Formula  Space group  Case  Functional  Remark  Result  measured
In$_6$Al$_4$As$_8$SbP  P1  -  r2SCAN+D3(BJ)  -  hole effective mass (harmonic mean over directions) 0.168 m0  -
(010)-oriented AuAg surface  Pmmn  6.1 Å film  DFT (PBEsol)  -  surface energy γ 1.1 J m-2  -
LaRhGe3  I4mm  -  r2SCAN+rVV10  doubtful: it includes the strain energy of another functional's geometry  formation energy -0.8 eV per atom  -
Ta$_2$O$_5$ (tantalum pentoxide)  Cmmm  (010) surface, 6.4 Å film  r2SCAN meta-GGA  -  ionization potential (IP) 5.8 eV  -
GaAlNP  P3m1  (11-20) surface, 3.5 Å film  DFT (PBE)  -  mean nearest-neighbor separation 1.932 Å; film thickness (nucleus to nucleus) 2.782 Å; smallest interatomic separation 1.781 Å  -
PtNiSi$_2$  -  (110)-oriented slab, about 9 Å thick  DFT-LDA  -  theoretical E$_g$ 0.0 eV  -
(100)-oriented NiCu surface  C2/m  4.0 Å film  vdW-DF-C09  -  density of states within about 0.2 eV of the Fermi energy 1.148 states/eV per atom; spin polarisation of the electronic states near the Fermi level -54.50 %; largest single-site spin moment (m$_{max}$) 0.363 Bohr magnetons  -
(10$\bar{1}$0)-oriented SrMg$_2$ Laves phase surface  -  5.6 Å film  DFT (PBEsol)  -  vacuum work function 2.8 eV  -
(11$\bar{2}$0)-oriented Nb$_3$CN$_2$ surface  P$\bar{6}$m2  9.0 Å film  DFT (PBE)  -  vacuum work function 4.1 eV  -
(11$\bar{2}$0)-oriented In$_4$GaP$_3$Sb$_2$ surface  R3m  4.3 Å film  DFT (PBE)  -  ionization potential (IP) 5.0 eV  -
B1 niobium carbide  -  -  DFT-LDA  -  density of states within about 0.4 eV of the Fermi energy 0.352 states/eV per atom  -
VO2(B)  C2/m  -  r2SCAN meta-GGA  -  net magnetic moment μ 0.3 Bohr magnetons per atom  -
ZrMoWN3  Cmc21  -  r2SCAN meta-GGA  -  V/N 11 Å³/atom  -
Cd$_{12}$Se$_9$Te$_2$S  Cm  -  PET-OMat-S (machine-learned potential)  -  V/N 31 Å³/atom  -
HfZrTi$_2$Si$_4$  P$\bar{1}$  point defect Ge$_\text{Si}$ (next to 1 Hf, 2 Si, 4 Ti and 2 Zr), 1 in 16  r2SCAN meta-GGA  -  substitution energy E$_{sub}$ 0.3 eV  -
(001)-oriented NiFe surface  C2/m  4.3 Å film  vdW-DF-C09  -  theoretical E$_g$ 0.0 eV  -
ordered Zr$_{0.5}$Ti$_{0.5}$Si$_2$  Amm2  point defect Al$_\text{Si}$ (site 4 of 4), 1 in 20  r2SCAN meta-GGA  -  substitution energy E$_{sub}$ -0.1 eV  -
GaP (gallium phosphide)  R$\bar{3}$m  neutral point defect Ga$_\text{P}$, 28-atom cell, Ga-rich  RPBE  doubtful: it includes the strain energy of another functional's geometry  formation energy 1.4 eV  -
(111)-oriented bcc indium surface  -  6.6 Å film  DFT (PBE)  doubtful  density of states within about 0.2 eV of the Fermi energy 0.560 states/eV per atom  -
HfSiO4  I41md  -  MACE-MPA-0 (machine-learned potential)  doubtful: the cell and its end members may not have kept one structure  formation energy referenced to the P42/mnm phases of HfO$_2$ and SiO$_2$ 150.4 meV atom⁻¹  -
Ca$_4$Hf$_3$ZrTe$_{12}$  P$\bar{1}$  -  DFT (PBEsol)  -  V/N 30 Å³/atom  -
(100)-oriented ordered Ge$_{0.5}$Si$_{0.5}$O$_2$ surface  P2$_1$  8.8 Å film  RPBE  -  ionization potential (IP) 6.7 eV  -
anatase titanium dioxide  I4$_1$/amd  under +0.75% of biaxial strain in the (001) plane  DFT (PBEsol)  -  lattice constant a 3.801 Å; lattice parameter c 9.479 Å  unstrained TiO2 (anatase, I41/amd): a = 3.785, c = 9.513 Å (powder, diffraction database)
(110)-oriented LuNiP surface  F$\bar{4}$3m  10.2 Å film  DFT-LDA  doubtful: it includes the strain energy of another functional's geometry  surface energy γ 1.9 J m-2  -